At the rev-vdW-DF2 level, solid Mo2(iPr-amd)2(OAc)2 (molecular crystal, space group P-1, 1 formula unit per primitive cell) shows a ⟨Mo–O⟩ of 2.121 angstrom, a ⟨Mo–N⟩ of 2.134 angstrom, a mean bridged Mo-Mo distance of 2.091 Å, a shortest N···H contact between neighbouring molecules of 2.56 angstrom, a shortest C···H contact between neighbouring molecules of 2.72 angstrom and a smallest intermolecular H–H separation of 2.21 angstrom.
At the rev-vdW-DF2 level, crystalline Mo2(O2CCF3)4 (molecular crystal, space group P-1, 1 formula unit per primitive cell) shows a ⟨Mo–O⟩ of 2.097 angstrom, a mean bridged Mo-Mo distance of 2.127 Å, a smallest intermolecular O–O separation of 2.77 angstrom, a smallest intermolecular F–F separation of 2.75 angstrom, a shortest F···C contact between neighbouring molecules of 3.06 angstrom and a shortest Mo···O contact between neighbouring molecules of 2.71 angstrom.
According to rev-vdW-DF2, solid Mo(C4H6F3O)4O (C4H6F3O has SMILES CC(C)([O-])C(F)(F)F) (molecular crystal, space group P-1, hypothetical packing copied from the W analogue) has a ⟨Mo–O⟩ of 1.865 angstrom, a smallest intermolecular F–F separation of 2.65 angstrom, a shortest F···H contact between neighbouring molecules of 2.44 angstrom, a shortest O···H contact between neighbouring molecules of 2.53 angstrom and a shortest Mo···O contact between neighbouring molecules of 4.30 angstrom.
At the rev-vdW-DF2 level, solid Mo(C6H9N2O)2O2 (C6H9N2O has SMILES CC(C)([O-])n1cccn1) (molecular crystal, space group Cc, 2 formula units per primitive cell) shows a ⟨Mo–O⟩ of 1.845 angstrom, a ⟨Mo–N⟩ of 2.331 angstrom, a shortest O···H contact between neighbouring molecules of 2.18 angstrom, a shortest C···H contact between neighbouring molecules of 2.65 angstrom, a shortest O···C contact between neighbouring molecules of 3.06 angstrom and a shortest Mo···C contact between neighbouring molecules of 4.10 angstrom.